DFT results

Compound, System, Functional, Remark, "ΔE_B(Zn 1s, initial state) with respect to the pristine-film Zn average [eV]", "Initial-state contribution to the Zn 1s binding energy shift, referenced to the same atom with no defect present [eV]"
low-density amorphous structure of InGaZnO₄ at 4.75 grams per cubic centimetre, "Zn atom (bonded to 4 O; 3.09 Å from the defect) at interstitial H (charge -1; as a hydroxyl; nearest metals Ga at 2.4 Å, In at 2.5 Å, Zn at 2.7 Å, In at 2.9 Å and In at 3.0 Å)", r²SCAN, "not checked against measurements; a learned potential made the glass; metals trap two of the electrons, and in HSE06 such forms are almost never as stable as charge +1; without the cell's charged background, about 0.2 eV higher per unit of positive charge; with the core hole its sign may differ", -0.54, -0.67
"In-Ga-Zn oxide (amorphous, 1:3:2 metal atomic ratio)", "Zn atom (bonded to 4 O; 3.99 Å from the defect) at an O vacancy (charge +2; the missing O was bonded to 1 In, 1 Ga and 1 Zn; nearest metals Zn at 2.4 Å, In at 2.9 Å, Ga at 3.2 Å, Ga at 3.3 Å and Ga at 3.4 Å)", r²SCAN, "not checked against measurements; a learned potential made the glass; without the cell's charged background, about 0.2 eV higher per unit of positive charge; with the core hole its sign may differ", 0.19, 0.01
"In-Ga-Zn oxide (amorphous, 1:1:4 metal atomic ratio)", "Zn atom (with a share of the trapped electrons; neighbours O at 1.95, 2.00 and 2.06 Å; nearest metal In at 2.68 Å; 2.48 Å from the defect) at interstitial H (charge -1; as a hydroxyl; nearest metals Ga at 2.4 Å, Zn at 2.5 Å, Zn at 2.6 Å, Ga at 2.8 Å and Ga at 3.0 Å)", r²SCAN, "not checked against measurements; a learned potential made the glass; it may ionize in a larger cell; metals trap two of the electrons, and in HSE06 such forms are almost never as stable as charge +1; without the cell's charged background, about 0.2 eV higher per unit of positive charge; with the core hole its sign may differ", 0.78, 0.30
In-Zn-O in the amorphous phase (In:Zn at. ratio 1:3), "Zn atom (bonded to 4 O; 3.34 Å from the defect) at an O vacancy (charge 0; the missing O was bonded to 2 In and 2 Zn; nearest metals Zn at 1.5 Å, In at 1.9 Å, In at 2.4 Å, Zn at 2.6 Å and Zn at 3.0 Å)", r²SCAN, not checked against measurements; a learned potential made the glass; it may ionize in a larger cell; includes a lasting rearrangement of the glass; with the core hole its sign may differ, 0.22, -0.03
In-Zn-O in the amorphous phase (In:Zn at. ratio 1:2), "Zn atom (bonded to 4 O; to 5 O without the defect; 3.96 Å from the defect) at an O vacancy holding one H (charge +1; as H on metal; the missing O was bonded to 1 In and 3 Zn; nearest metals Zn at 1.6 Å, Zn at 2.3 Å, In at 2.3 Å, Zn at 2.9 Å and Zn at 3.6 Å)", r²SCAN, "not checked against measurements; a learned potential made the glass; includes a lasting rearrangement of the glass; without the cell's charged background, about 0.2 eV higher per unit of positive charge; with the core hole its sign may differ", 0.01, 0.23
In-Zn-O in the amorphous phase (In:Zn at. ratio 2:1), "Zn atom (bonded to 4 O; 3.63 Å from the defect) at interstitial H (charge -1; as H on metal; nearest metals In at 1.8 Å, In at 1.9 Å, Zn at 2.9 Å, In at 3.0 Å and Zn at 3.4 Å)", r²SCAN, "not checked against measurements; a learned potential made the glass; usually not the lowest form at this charge; without the cell's charged background, about 0.2 eV higher per unit of positive charge; with the core hole its sign may differ", 0.10, -0.07
"In-Ga-Zn oxide (amorphous, 1:3:6 metal atomic ratio)", "Zn atom (bonded to 5 O; to 4 O without the defect; 2.60 Å from the defect) at interstitial H (charge -1; as a hydroxyl; nearest metals Zn at 2.4 Å, Zn at 2.4 Å, Zn at 2.6 Å, Ga at 2.7 Å and Ga at 2.8 Å)", r²SCAN, "not checked against measurements; a learned potential made the glass; metals trap two of the electrons, and in HSE06 such forms are almost never as stable as charge +1; includes a lasting rearrangement of the glass; without the cell's charged background, about 0.2 eV higher per unit of positive charge; with the core hole its sign may differ", -0.13, -0.74
Ga-Zn-O in the amorphous phase (Ga:Zn at. ratio 1:1), "Zn atom (bonded to 4 O; 2.67 Å from the defect) at interstitial H (charge -1; as a hydroxyl; nearest metals Ga at 2.2 Å, Ga at 2.4 Å, Zn at 2.4 Å, Zn at 2.6 Å and Zn at 2.7 Å)", r²SCAN, "not checked against measurements; a learned potential made the glass; metals trap two of the electrons, and in HSE06 such forms are almost never as stable as charge +1; includes a lasting rearrangement of the glass; without the cell's charged background, about 0.2 eV higher per unit of positive charge; with the core hole its sign may differ", -0.08, -0.38
amorphous In-Zn oxide (In:Zn = 1:1), "Zn atom (bonded to 4 O; 2.89 Å from the defect) at interstitial H (charge +1; as a hydroxyl; nearest metals In at 2.5 Å, In at 2.7 Å, In at 2.7 Å, Zn at 2.8 Å and Zn at 2.9 Å)", r²SCAN, "not checked against measurements; a learned potential made the glass; includes a lasting rearrangement of the glass; without the cell's charged background, about 0.2 eV higher per unit of positive charge; with the core hole its sign may differ", -0.34, -0.09
amorphous In-Ga-Zn oxide (In:Ga:Zn = 1:1:2), "Zn atom (bonded to 4 O; 3.94 Å from the defect) at interstitial H (charge -1; as H on metal; nearest metals In at 1.8 Å, In at 1.9 Å, Zn at 2.2 Å, Zn at 2.9 Å and Zn at 3.2 Å)", r²SCAN, "not checked against measurements; a learned potential made the glass; usually not the lowest form at this charge; includes a lasting rearrangement of the glass; without the cell's charged background, about 0.2 eV higher per unit of positive charge; with the core hole its sign may differ", -0.20, -0.15
Ga-Zn-O in the amorphous phase (Ga:Zn at. ratio 1:2), "Zn atom (bonded to 4 O; 2.86 Å from the defect) at interstitial H (charge -1; as H on metal; nearest metals Zn at 1.6 Å, Zn at 1.7 Å, Zn at 2.9 Å, Ga at 3.0 Å and Zn at 3.2 Å)", r²SCAN, "not checked against measurements; a learned potential made the glass; usually not the lowest form at this charge; without the cell's charged background, about 0.2 eV higher per unit of positive charge; with the core hole its sign may differ", 0.50, -0.19